DFT results

Q: What does PBEsol give for GePb<sub>4</sub>C (space group Cm, #8)?
A: The ρ<sub>calc</sub> is 8.835 g/cm^3, the mean NN distance is 2.372 Å, the lattice parameter a is 14.26 Å, the unit-cell parameter b is 3.525 Å, the lattice parameter c is 8.223 Å and the interaxial angle β in the conventional cell is 123.8 °.

Task: estimate the rVV10 result for TaPtS2Se2 (space group C2/m).
Answer: ρ<sub>calc</sub> 7.446 g/cm^3, mean NN distance 2.514 Å, lattice parameter a 13.08 Å, unit-cell parameter b 3.632 Å, lattice parameter c 6.235 Å and interaxial angle β in the conventional cell 115.8 °

In experiments on SrFCl (P4/nmm), a = 4.129 Å (PbFCl type).
Task: estimate the PBE result for matlockite-type SrFCl (space group P4/nmm).
Answer: ρ<sub>calc</sub> 3.852 g/cm^3, mean NN distance 2.721 Å, lattice parameter a 4.166 Å, lattice parameter c 7.056 Å and average of the 4 shortest interatomic distances from the Sr site 2.517 Å

Task: estimate the PBE result for Co<sub>2</sub>NiCu<sub>3</sub> (space group P-3m1, #164).
Answer: ρ<sub>calc</sub> 8.909 g/cm^3, mean NN distance 2.496 Å, lattice parameter a 2.512 Å, lattice parameter c 12.52 Å and average of the 12 shortest interatomic distances from the Co site 2.517 Å

Q: What does PBE give for Ba2ZrNbO6 (space group P4/mmm)?
A: The ρ<sub>calc</sub> is 6.295 g/cm^3, the mean NN distance is 2.242 Å, the lattice parameter a is 5.914 Å, the lattice parameter c is 4.184 Å and the average of the 6 shortest interatomic distances from the Nb site is 2.062 Å.

Task: estimate the PBEsol result for BaAl<sub>2</sub>SnO<sub>6</sub> (space group I-42m, #121).
Answer: ρ<sub>calc</sub> 6.149 g/cm^3, mean NN distance 2.023 Å, lattice parameter a 5.399 Å, lattice parameter c 7.522 Å and average of the 4 shortest interatomic distances from the Sn site 2.109 Å

Task: estimate the PBE result for NbZrSi<sub>2</sub>O<sub>8</sub> (space group I-4, #82).
Answer: ρ<sub>calc</sub> 5.184 g/cm^3, mean NN distance 1.752 Å, lattice parameter a 4.767 Å, lattice parameter c 10.38 Å and average of the 8 shortest interatomic distances from the Nb site 2.186 Å

Q: What does PBEsol give for La2I3Br3 (space group P-6)?
A: The ρ<sub>calc</sub> is 5.532 g/cm^3, the mean NN distance is 3.164 Å, the lattice parameter a is 8.283 Å, the lattice parameter c is 4.538 Å and the average of the 3 shortest interatomic distances from the I site is 3.297 Å.

When Nb3Sn (Cr3Si type, Pm-3n) is measured, the density is 8.92 g/cm³ (from X-ray cell, X-ray density).
Q: What does PBEsol give for Nb<sub>3</sub>Sn (space group Pm-3m, #221)?
A: The ρ<sub>calc</sub> is 9.102 g/cm^3, the mean NN distance is 2.949 Å, the lattice parameter a is 4.170 Å and the average of the 12 shortest interatomic distances from the Sn site is 2.949 Å.

Q: What does PBEsol give for CdMg<sub>3</sub>Sn<sub>2</sub>O<sub>8</sub> (space group Imm2, #44)?
A: The ρ<sub>calc</sub> is 5.356 g/cm^3, the mean NN distance is 2.058 Å, the lattice parameter a is 6.144 Å, the unit-cell parameter b is 6.327 Å, the lattice parameter c is 8.784 Å and the Mg-site bond distance averaged over the first neighbor shell is 2.095 Å.

In experiments on Pt3Ag (Pm-3m), a = 3.9 Å (AuCu3 I type (L1_2)).
Q: What does PBEsol give for L12 Pt<sub>3</sub>Ag (space group Pm-3m, #221)?
A: The ρ<sub>calc</sub> is 18.82 g/cm^3, the mean NN distance is 2.786 Å, the lattice parameter a is 3.940 Å and the average of the 12 shortest interatomic distances from the Ag site is 2.786 Å.

Q: What does r2SCAN give for ordered In<sub>0.5</sub>Ga<sub>0.5</sub>As (space group Fdd2, #43)?
A: The ρ<sub>calc</sub> is 5.446 g/cm^3 and the mean NN distance is 2.508 Å.

When WO2 (monoclinic, P21/c) is measured, the density is 10.8 g/cm³ (298 K).
Q: What does rev-vdW-DF2 give for WO<sub>2</sub> (space group P6<sub>3</sub>/mmc, #194)?
A: The ρ<sub>calc</sub> is 10.28 g/cm^3, the mean NN distance is 2.051 Å, the lattice parameter a is 2.832 Å, the lattice parameter c is 10.04 Å and the average of the 3 shortest interatomic distances from the O site is 2.051 Å.

As measured, LaRh2 (Fd-3m) has a = 7.646 Å (C15, X-ray diffraction).
Q: What does PBEsol give for cubic Laves phase LaRh<sub>2</sub>?
A: The ρ<sub>calc</sub> is 10.52 g/cm^3, the mean NN distance is 2.833 Å, the lattice parameter a is 7.578 Å and the average of the 16 shortest interatomic distances from the La site is 3.177 Å.

Task: estimate the PBE result for ordered Hg<sub>0.5</sub>Zn<sub>0.5</sub>Te (space group P6<sub>3</sub>mc, #186).
Answer: ρ<sub>calc</sub> 6.534 g/cm^3, mean NN distance 2.731 Å, lattice parameter a 4.533 Å, lattice parameter c 14.88 Å and average of the 4 shortest interatomic distances from the Hg site 2.846 Å

Experimentally, unstrained KNbO3 (cubic perovskite, Pm-3m) has a density of 4.634 g/cm³ (calculated from crystal structure).
Task: estimate the PBEsol result for KNbO3 (space group Pm-3m) (+1% biaxial strain in the (001) plane).
Answer: ρ<sub>calc</sub> 4.642 g/cm^3, mean NN distance 2.165 Å, minimum first-shell distance around Nb 1.986 Å, longest Nb–neighbour distance in the first coordination sphere 2.013 Å and strain perpendicular to the (001) plane -0.351 %